According to r2SCAN meta-GGA, Mg3In2Sn in P4/mmm has a plasma frequency of 8.84 eV, a rms Fermi velocity of 13.8 ×10⁵ m/s, a resistivity times mean free path of 9.02 ×10⁻¹⁶ Ω m², a lowest plasma frequency of 7.33 eV, a highest plasma frequency of 9.51 eV and a resistivity times mean free path along best axis of 8.07 ×10⁻¹⁶ Ω m².

According to r2SCAN meta-GGA, Ti₅Co in Cmcm has a plasma frequency of 2.55 eV, a rms Fermi velocity of 1.94 ×10⁵ m/s, a resistivity times mean free path of 16.3 ×10⁻¹⁶ Ω m², a lowest plasma frequency of 2.21 eV, a highest plasma frequency of 2.84 eV and a resistivity times mean free path along best axis of 14.4 ×10⁻¹⁶ Ω m².

At the r2SCAN meta-GGA level, Ca3Cu5Ga6 in Pmmn shows a plasma frequency of 4.29 eV, a rms Fermi velocity of 5.66 ×10⁵ m/s, a resistivity times mean free path of 16.2 ×10⁻¹⁶ Ω m², a lowest plasma frequency of 2.90 eV, a highest plasma frequency of 5.39 eV and a resistivity times mean free path along best axis of 10.6 ×10⁻¹⁶ Ω m².

At the r2SCAN meta-GGA level, SrPd4Ga2 in P42/mnm shows a plasma frequency of 4.46 eV, a rms Fermi velocity of 5.66 ×10⁵ m/s, a resistivity times mean free path of 15.2 ×10⁻¹⁶ Ω m², a lowest plasma frequency of 4.02 eV, a highest plasma frequency of 5.24 eV and a resistivity times mean free path along best axis of 11.4 ×10⁻¹⁶ Ω m².

According to r2SCAN meta-GGA, hexagonal perovskite NaBa₃Ru₂O₉ has a plasma frequency of 0.44 eV, a rms Fermi velocity of 0.70 ×10⁵ m/s, a resistivity times mean free path of 192 ×10⁻¹⁶ Ω m², a lowest plasma frequency of 0.04 eV, a highest plasma frequency of 0.54 eV and a resistivity times mean free path along best axis of 129 ×10⁻¹⁶ Ω m².

According to r2SCAN meta-GGA, Y₂Cu₃Ga₅ in P4̄m2 has a plasma frequency of 5.27 eV, a rms Fermi velocity of 7.70 ×10⁵ m/s, a resistivity times mean free path of 14.4 ×10⁻¹⁶ Ω m², a lowest plasma frequency of 5.13 eV, a highest plasma frequency of 5.54 eV and a resistivity times mean free path along best axis of 14.1 ×10⁻¹⁶ Ω m².

At the r2SCAN meta-GGA level, Ba6MgIn3 in P21/m shows a plasma frequency of 1.60 eV, a rms Fermi velocity of 2.36 ×10⁵ m/s, a resistivity times mean free path of 48.4 ×10⁻¹⁶ Ω m², a lowest plasma frequency of 1.17 eV, a highest plasma frequency of 1.86 eV and a resistivity times mean free path along best axis of 38.7 ×10⁻¹⁶ Ω m².

According to r2SCAN+U, Sr₃Co₂RuO₉ in P1 has a plasma frequency of 1.12 eV, a rms Fermi velocity of 1.18 ×10⁵ m/s, a resistivity times mean free path of 49.6 ×10⁻¹⁶ Ω m², a lowest plasma frequency of 0.63 eV, a highest plasma frequency of 1.33 eV and a resistivity times mean free path along best axis of 36.7 ×10⁻¹⁶ Ω m².